With HSE, we obtain for polar orthorhombic (Pca21) Hf0.5Zr0.5O2 with Sc on 3.12% of the cation sites and P on 3.12% of the cation sites (stress-free, one quasi-random Hf15Zr15ScPO64 cell) (remark: not checked against measurements) a theoretical VBM–CBM gap (counting any defect levels) of 5.54 eV. With r²SCAN, we obtain for tetragonal (P42/nmc) ZrO2 with Ce on 12.5% of the cation sites (clamped to the polar phase's (001) plane at +2% biaxial strain, in its own lowest orientation, one quasi-random Zr28Ce4O64 cell) (remark: not checked against measurements; the tetragonal cell is distorted, and is tetragonal only on average) a theoretical VBM–CBM gap (counting any defect levels) of 2.44 eV. Calculations on wurtzite AlN doped with 33.3% Sc on the cation sites ((0001) epitaxial film, -3% biaxial strain, alloy modeled by one Al₃₂Sc₁₆N₄₈ SQS) with HSE06 on r2SCAN+rVV10 geometries (remark: this method missed its lab check) yield a theoretical VBM–CBM gap (counting any defect levels) of 4.86 eV. Calculations on wurtzite Al₀.₇₅Sc₀.₂₅N doped with Ti (18.8% of cation sites), charge-compensated by cation vacancies (6.25% of cation sites) (fully relaxed, single Al₂₄Sc₁₂Ti₉N₄₈ SQS) with HSE06 on r2SCAN+rVV10 geometries (remark: this method missed its lab check) yield a theoretical VBM–CBM gap (counting any defect levels) of 2.84 eV. With HSE06 on r2SCAN+rVV10 geometries, we obtain for rocksalt MgO ((111) layer biaxially strained by -2%, R3̄m space group) (remark: not checked against measurements) a theoretical VBM–CBM gap of 6.95 eV. With HSE06 on r2SCAN+rVV10 geometries, we obtain for wurtzite GaN doped with 16.7% La on the cation sites ((0001) epitaxial film, -1% biaxial strain, alloy modeled by one Ga₄₀La₈N₄₈ SQS) (remark: this method missed its lab check) a theoretical VBM–CBM gap (counting any defect levels) of 2.54 eV. With r²SCAN, we obtain for monoclinic (P21/c) Hf0.5Zr0.5O2 with Be on 3.12% of the cation sites and compensating vacancies on 1.56% of the O sites (clamped to the polar phase's (001) plane at +2% biaxial strain, in its own lowest orientation, one quasi-random Zr16Hf15BeO63 cell) (remark: not checked against measurements) a theoretical VBM–CBM gap (counting any defect levels) of 4.18 eV. Calculations on polar orthorhombic (Pca21) Hf0.5Zr0.5O2 with Tb on 12.5% of the cation sites and compensating vacancies on 3.12% of the O sites (stress-free, one quasi-random Hf14Zr14Tb4O62 cell) with DFT-LDA (remark: not checked against measurements; 4f levels left out) yield a theoretical VBM–CBM gap (counting any defect levels) of 3.72 eV. With HSE06 on r2SCAN+rVV10 geometries, we obtain for Ga/Ta co-substituted Pca2₁ Hf₀.₅Zr₀.₅O₂ (Ga on 3.12% of cation sites, Ta on 3.12% of cation sites) (fully relaxed, single Hf₁₅Zr₁₅GaTaO₆₄ SQS) (remark: not checked against measurements) a theoretical VBM–CBM gap (counting any defect levels) of 5.31 eV. With RPBE//rev-vdW-DF2, we obtain for triclinic VCl₅ (vanadium(V) chloride) (P1̄) (remark: has imaginary modes; on a k-mesh that can miss the band edges) a theoretical VBM–CBM gap of 1.03 eV. With HSE06 on r2SCAN+rVV10 geometries, we obtain for wurtzite AlN doped with 50% In on the cation sites (fully relaxed, single Al₂₄In₂₄N₄₈ SQS) (remark: this method missed its lab check) a theoretical VBM–CBM gap (counting any defect levels) of 2.46 eV. Calculations on tetragonal (P42/nmc) Hf0.5Zr0.5O2 with Ti on 6.25% of the cation sites (clamped to the polar phase's (111) plane at +2% biaxial strain, in its own lowest orientation, one quasi-random Hf15Zr15Ti2O64 cell) with HSE06 on r2SCAN+rVV10 geometries (remark: not checked against measurements; the tetragonal cell is distorted, and is tetragonal only on average) yield a theoretical VBM–CBM gap (counting any defect levels) of 5.10 eV. With HSE, we obtain for wurtzite ZnO alloyed with Li and Al at 25% and 25% of the cation sites, respectively (fully relaxed, single Zn₂₄Li₁₂Al₁₂O₄₈ SQS) (remark: this method missed its lab check) a theoretical VBM–CBM gap (counting any defect levels) of 2.77 eV. With DFT-LDA, we obtain for rocksalt MgO (epitaxial (111) film fully strained on NbN, R3̄m phase) (remark: not checked against measurements) a theoretical VBM–CBM gap of 3.97 eV. With HSE06 on r2SCAN+rVV10 geometries, we obtain for polar orthorhombic (Pca21) ZrO₂ with Co on 9.38% of the cation sites and compensating vacancies on 4.69% of the O sites (fully relaxed, single Zr₂₉Co₃O₆₁ SQS) (remark: not checked against measurements) a theoretical VBM–CBM gap (counting any defect levels) of 4.15 eV. With r²SCAN, we obtain for polar orthorhombic (Pca21) HfO2 with Ce on 6.25% of the cation sites (clamped to the polar phase's (111) plane at +1% biaxial strain, in its own lowest orientation, one quasi-random Hf30Ce2O64 cell) (remark: not checked against measurements) a theoretical VBM–CBM gap (counting any defect levels) of 2.30 eV. With HSE06 on r2SCAN+rVV10 geometries, we obtain for Y/Nb co-substituted Pca2₁ ZrO₂ (Y on 6.25% of cation sites, Nb on 6.25% of cation sites) ((001)-oriented film at -2% biaxial strain, single Zr₂₈Y₂Nb₂O₆₄ special quasirandom structure, lowest unconstrained polarization-switching path found for 32 formula units) a theoretical VBM–CBM gap (at the transition state) of 4.73 eV. Calculations on wurtzite Al₀.₇₅Sc₀.₂₅N doped with Si (18.8% of cation sites), charge-compensated by cation vacancies (6.25% of cation sites) (fully relaxed, single Al₂₄Sc₁₂Si₉N₄₈ SQS) with HSE06 on r2SCAN+rVV10 geometries (remark: this method missed its lab check) yield a theoretical VBM–CBM gap (counting any defect levels) of 3.81 eV. Calculations on rock salt-type Ga₀.₇₅Sc₀.₂₅N:B (8.33% of cations) (fully relaxed, single Ga₃₂Sc₁₂B₄N₄₈ SQS) with r2SCAN+rVV10 (remark: the same calculation in HSE06 missed its lab check) yield a theoretical VBM–CBM gap (counting any defect levels) of 2.50 eV. Calculations on polar orthorhombic (Pca21) Hf0.5Zr0.5O2 with S on 3.12% of the anion sites (0 GPa, one Hf₁₆Zr₁₆O₆₂S₂ quasirandom supercell, spatially uniform +P to −P switching, cross-plane oxygen motion through Pbcm) with HSE06 on r2SCAN+rVV10 geometries yield a theoretical VBM–CBM gap (at the transition state) of 3.97 eV. Calculations on wurtzite AlN doped with 4.17% Sc on the cation sites (fully relaxed, single Al₄₆Sc₂N₄₈ SQS) with HSE (remark: this method missed its lab check) yield a theoretical VBM–CBM gap (counting any defect levels) of 5.56 eV. Calculations on polar o-HfO₂ co-doped with cation-site Gd (3.12%) and anion-site F (1.56%) (fully relaxed, single Hf₃₁GdO₆₃F SQS) with DFT-LDA (remark: not checked against measurements; 4f levels left out) yield a theoretical VBM–CBM gap (counting any defect levels) of 4.34 eV. Calculations on a rutile (001) TiO₂/SiO₂ SL (3 and 1 cation planes in turn, stress-free, space group Amm2) with DD-PBE0 on r2SCAN+rVV10 geometries (remark: not checked against measurements) yield a theoretical VBM–CBM gap of 3.07 eV. Calculations on the tetragonal polymorph of ZrO₂ (P42/nmc) with 6.25% of its cations replaced by Y, one cation plane normal to the polar phase's b axis being filled before the adjacent one is started, and 1.56% of its O sites left vacant to balance the charge (fully relaxed Zr₃₀Y₂O₆₃ supercell) with DFT-LDA (remark: not checked against measurements) yield a theoretical VBM–CBM gap (counting any defect levels) of 3.83 eV. Calculations on polar o-ZrO₂ co-doped with cation-site Y (12.5%) and anion-site F (6.25%) (stress-free cell, one SQS of composition Zr₂₈Y₄O₆₀F₄, uniform +P to -P reversal, polar ↔ spacer layers) with HSE06 on r2SCAN+rVV10 geometries yield a theoretical VBM–CBM gap (at the transition state) of 5.49 eV. Calculations on polar orthorhombic (Pca21) HfO2 with Zr on 25% of the cation sites (stress-free, one quasi-random Hf24Zr8O64 cell) with HSE06 on r2SCAN+rVV10 geometries yield a theoretical VBM–CBM gap (counting any defect levels) of 5.82 eV. Calculations on TiO₂ (anatase, 8 f.u.) with Ti partially replaced by 1 Ga and 1 V (most stable of the configurations tested, unstressed P4̄2m structure) with DD-PBE0 on r2SCAN+rVV10 geometries (remark: not checked against measurements) yield a theoretical VBM–CBM gap of 3.28 eV. Calculations on a periodically repeated stack of (001)-oriented TiO₂ and SnO₂ layers on a common anatase lattice (2 and 2 cation planes in turn, stress-free, space group Pmma) with DFT-LDA (remark: not checked against measurements) yield a theoretical VBM–CBM gap of 2.11 eV. With HSE06 on r2SCAN+rVV10 geometries, we obtain for rock salt-type Al₀.₆₇Sc₀.₃₃N:In (2.08% of cations) (fully relaxed, single Al₃₁Sc₁₆InN₄₈ SQS) (remark: this method missed its lab check) a theoretical VBM–CBM gap (counting any defect levels) of 2.63 eV. Calculations on orthorhombic Pca21 HfO₂ in which Ce occupies 12.5% of the cation sites as a cluster of neighbouring dopants (fully relaxed Hf₂₈Ce₄O₆₄ supercell) with HSE (remark: not checked against measurements) yield a theoretical VBM–CBM gap (counting any defect levels) of 4.00 eV. Calculations on germanium-doped ZrO₂ in the polar Pca2_1 phase, Ge on 6.25% of cation sites ((001) film, -3% biaxial strain, Zr₃₀Ge₂O₆₄ SQS cell, homogeneous polarization switching via Pbcm with O crossing the cation planes) with HSE06 on r2SCAN+rVV10 geometries yield a theoretical VBM–CBM gap (at the transition state) of 5.23 eV. Calculations on polar orthorhombic (Pca21) HfO2 with Sc on 3.12% of the cation sites and F on 1.56% of the anion sites (stress-free, one quasi-random Hf31ScO63F cell, uniform polarization reversal with the polar and spacer layers swapping roles) with HSE06 on r2SCAN+rVV10 geometries (remark: another path to the same state is lower) yield a theoretical VBM–CBM gap (at the transition state) of 6.81 eV.